1. Sn₃P₄ (P-43m), +1.6% (111) biaxial strain: GGA-PBEsol computed E_gap 0.63 eV
2. C10H16N2O2 (P-1), at 0.5 GPa: rVV10 (remark: doubtful: the cell isn't fully relaxed) computed E_gap 3.02 eV
3. CClN (Imm2): HSE03 computed E_gap 6.76 eV
4. NiCu₆ (C2/m), +1.5% axial strain in the [010] direction: HSE12 computed E_gap 0.00 eV
5. Cd₃CaO₄ (Cmmm), +0.5% (001) biaxial strain: HSE06 computed E_gap 1.55 eV
6. Ag₂AlH₅ (P4/mmm), in the Na₂AlH₅ lattice: HSE06 computed E_gap 0.86 eV
7. S (Pnnm), +0.8% (010) biaxial strain: HSE06+D3(BJ) computed E_gap 3.22 eV [expt.: unstrained S (native sulfur, Fddd): band gap 2.6 eV (approximate)]
8. C2Cl4N3P (Cmcm): TASK computed E_gap 4.48 eV
9. MoRu₄Co₃ (Cmm2), at a pressure of 4.5 GPa: r²SCAN computed E_gap 0.00 eV
10. CaPbSn₂O₆ (P4/mmm): LDA computed E_gap 1.15 eV
11. MoVPt₂S₈ (P2), in the MoVPt₂Se₈ lattice: HSE06 (remark: doubtful) computed E_gap 0.76 eV
12. MgSnP₂O₈ (C2/m): HSE06 computed E_gap 4.93 eV
13. HfSiO₄ (I4₁/amd): RS-DDH computed E_gap 8.02 eV [expt.: HfSiO4 (amorphous): band gap 6.0 eV]
14. AgF, two-dimensional crystal, in-plane strain: +1%, biaxial: HSE06 computed E_gap 1.75 eV
15. CaSb (P6₃/mmc), +1.5% (0001) biaxial strain: HSE06 computed E_gap 0.00 eV
16. NiPb₄ (P3₁21), in the NiSn₄ lattice: HSE06 computed E_gap 0.00 eV
17. Mn3Al5 (Cmmm): PBEsol+DMFT computed E_gap 0.00 eV
18. TaZr₂TiN₂ (Amm2): HSE06 computed E_gap 0.00 eV
19. CO₂ (P4₂/mnm), at a pressure of 1 GPa: PBEsol+D3(BJ) computed E_gap 7.38 eV
20. AlB2-type ZrB₂, ε = -3% along [1-100], all other strain components zero: HSE06 computed E_gap 0.00 eV
21. KTlCl₄ (I4₁/a), +3% (100) biaxial strain: evGW@r2SCAN computed E_gap 6.07 eV
22. Ti4GaC2O (P-6m2): AM05 computed E_gap 0.00 eV
23. TaCoGe₂ (P4/nmm), in the HfCoGe₂ lattice: HSEsol computed E_gap 0.00 eV
24. LuCu₂GeP (I4mm): HSE06 computed E_gap 0.00 eV